DFT results

DFT-PBEsol run on (101) surface of α-cristobalite SiO2 with 4.9 Q³ silanols/nm², band of the Si-O stretch of OH bonded to Si (mixed with the motion of the slab's own bonds; the higher in wavenumber of 2 such; one mode per cell) at the reacting site after the step O-H* + HfCp(NMe2)3 → O-Hf(C5H5)(NMe2)2* + HNMe2, supercell cross-section 1.6 nm² (remark: the product may have lower forms) finished: bond length averaged over the stretching bonds = 1.612 Å
rev-vdW-DF2 run on uncovered (0001) face of ruthenium, band of the C-H stretch of CH3 bonded to Ru and Si (the highest in wavenumber of 3 such; 2 modes per cell) at the reacting site before the step Cl* + SiMe3* → SiMe3Cl (earlier: SiMe3Cl dissociates at its bond to Cl), supercell cross-section 1.0 nm² finished: bond length averaged over the stretching bonds = 1.103 Å
DFT-PBEsol run on H-terminated Si(110) (apart from the reaction site), band of the symmetric Si-H stretch of SiH2 bonded to Cl and Si (one mode per cell) at the reacting site after the step SiH2Cl2(g) → SiH2Cl* + Cl* (at two bonded surface atoms (bare Si and bare Si)), supercell cross-section 1.3 nm² (remark: the product may have lower forms) finished: bond length averaged over the stretching bonds = 1.497 Å
rev-vdW-DF2 run on clean GaN(10-10), band of the O-H stretch of OH bonded to Ga (one mode per cell) at the reacting site after the step H2O(g) → OH* + H* (at two bonded surface atoms (bare Ga and bare N)), supercell cross-section 1.3 nm² (remark: the product may have lower forms) finished: bond length averaged over the stretching bonds = 0.977 Å
rev-vdW-DF2 run on GaAs(110), with one OH on each top Ga and one H on each top As, band of the O-H stretch of OH bonded to Ga (6 modes per cell), 1.4 nm² cell finished: bond length averaged over the stretching bonds = 0.974 Å
DFT-PBEsol run on Ge(001)-(2×1):H surface (termination intact outside the sites involved), band of the symmetric Si-H stretch of SiH3 bonded to Ge (2 modes per cell) at the reacting site after the step Si2H6(g) → SiH3* + SiH3* (at the two atoms of one dimer (bare Ge and bare Ge)), supercell cross-section 2.6 nm² (remark: the product may have lower forms) finished: bond length averaged over the stretching bonds = 1.500 Å
r2SCAN+rVV10 run on OH/H2O-terminated AlN(0001) (3:1 ratio, all surface Al atoms capped), band of the O-H stretch of hydrogen-bonded OH2 bonded to Al (the 4th highest in wavenumber of 6 such; one mode per cell), supercell cross-section 1.0 nm² (remark: the slab has an unscreened polarization field) finished: bond length averaged over the stretching bonds = 1.018 Å, d(H···O) = 1.68 Å
DFT-PBEsol run on β-Si3N4(0001) (NH2: 6.0 nm⁻², NH: 6.0 nm⁻²), band of the Si-N stretch of NH2 bonded to Si (mixed with the motion of the slab's own bonds; one mode per cell) at the reacting site before the step Mo(CO)6 → Mo(CO)5* + CO, supercell cross-section 1.5 nm² finished: bond length averaged over the stretching bonds = 1.732 Å
DFT-PBEsol run on hydroxylated α-Al2O3(0001), with 15.3 bridging OH per nm², band of the O-H stretch of hydrogen-bonded OH bonded to two Al (the 3rd highest in wavenumber of 3 such; one mode per cell) at the reacting site after the step O-H* + SiMe3Cl → O-SiMe3* + HCl, 1.4 nm² cell (remark: the product may have lower forms) finished: bond length averaged over the stretching bonds = 0.978 Å